Simulation summary

Compound, Symmetry, Method, Result
CrW2V, P4/mmm, DFT (r2SCAN), density of states at the Fermi energy including spin-orbit interaction 0.43 per eV per atom; cohesive energy including spin-orbit coupling 5.81 eV/atom
Zn4Au3Ir, P4/mmm, DFT (r2SCAN), density of states at the Fermi energy including spin-orbit interaction 0.24 per eV per atom